Simulation summary

## an O vacancy near the interface of HfO2 on GaN(0001), 3.0 Å into the amorphous HfO2 from interface 1, the Ga face, (0001), of GaN against HfO2, at a site bonded to 3 Hf
HSE results
remark: one site in one model; one charge is only metastable; the glass itself may hold the carrier; the defect moves or rebonds away from this site; a lower structure may be missing; this method missed its lab check; includes rebonding
offset ΔQ of the potential energy minima in the configuration coordinate diagram, +2/0: 15.5 amu^½ Å

## gas-phase ion-pair formation e⁻ + InMe3(NCMe) → InMe3⁻ + MeCN⁺ + e⁻, NCMe: acetonitrile
CCSD(T)//ωB97X-D3(BJ) results
remark: not checked against measurements
thermochemical threshold at 0 K: 12.34 eV

## amorphous In-Ga mixed oxide with a molar In-to-Ga ratio of 3:1, In atom (bonded to 6 O; 3.61 Å from the defect) at interstitial H (charge -1; as H on metal; nearest metals In at 1.8 Å, In at 1.9 Å, Ga at 2.8 Å, In at 3.1 Å and In at 3.4 Å)
r²SCAN results
remark: not checked against measurements; a learned potential made the glass; usually not the lowest form at this charge; without the cell's charged background, about 0.2 eV higher per unit of positive charge; with the core hole its sign may differ
In 1s XPS binding energy shift (initial-state approximation) referenced to the mean of all In sites in the defect-free film: -0.01 eV
initial-state In 1s core-level shift (CLS) from the same atom's binding energy in the pristine structure: -0.02 eV

## Lu + Ta system (two neutral atoms in free space), lowest state found, classical two-body scattering using the repulsive portion of V(R), COM collision energy
scalar-relativistic LDA results
remark: not checked against measurements
diffusion cross section at 100 eV: 4.96 Å²
diffusion cross section at 300 eV: 3.36 Å²
diffusion cross section at 1000 eV: 2.06 Å²
diffusion cross section at 3000 eV: 1.23 Å²

## a-InGaZnO (In:Ga:Zn = 1:4:1), O atom (bonded to 1 In, 1 Ga and 1 Zn at 1.82 to 2.12 Å), defect-free, melt-quenched sample 6
r²SCAN results
remark: such values missed their lab check; a learned potential made the glass; the sign means little, as η is near 1
¹⁷O quadrupolar coupling constant C_Q: -4.36 MHz
ηQ: 0.91

## quartz (silica) (P3₂21, #154), P interstitial
HSE results
remark: a lower state may be missing; this method missed its lab check on levels
ZPL energy for electron capture by the +1 charge state: 4.45 eV
lattice relaxation energy for electron capture by the +1 charge state: 3.15 eV
average phonon energy for electron capture in charge state +1: 59 meV
classical NMP barrier (e⁻ capture, initial charge state +1): 0.13 eV
emission peak energy for radiative electron capture in charge state +1: 1.30 eV
FWHM at 300 K of the luminescence from electron capture by a centre of charge +1: 1.12 eV

## clean bixbyite In₂O₃(111) surface, Mo atom (in F5Mo; bonded to 5 F, and to O of the surface) of reacted MoF6 (split into F5MoO (with O from the slab, on In) and F (on In)), coverage 0.56 × 10¹⁴ cm⁻²
r2SCAN ΔSCF on r2SCAN+rVV10 geometries results
remark: not checked against measurements; other products may be lower; less sure for a transition metal in a compound
Mo 3d5/2 CLS in the initial-state approximation, relative to Mo bonded to 6 F in an isolated MoF₆ molecule: -1.78 eV

## Σ17 (530)[001] symmetric tilt boundary in bcc molybdenum containing scandium impurities, substitutional solute on the Mo site, 1.15 atoms nm⁻²
r²SCAN results
nearest-neighbour Sc–Mo spacing (minimum): 2.74 angstrom
scandium solute charge by Bader partitioning: 1.43 e
expansion normal to the boundary relative to the clean boundary: 0.04 angstrom